Q: What does r2SCAN+rVV10 give for the band of the skeletal bend at CH bonded to two C and Ru (mixed with the Ru-C stretch of C bonded to O and Ru; skeletal bend at Ru bonded to six C and O; the lower in wavenumber of 2 such; one mode per cell) at the reacting site after the step Ru(chd)(CO)3 → Ru(chd)(CO)2* + CO (chd = 1,3-cyclohexadiene) on α-cristobalite SiO2(101) with a single-silanol density of 4.9 nm⁻² (1.6 nm² cell) (remark: such values missed their lab check in r2SCAN+rVV10; the product may have lower forms)?
A: The harmonic wavenumber is 548 cm-1.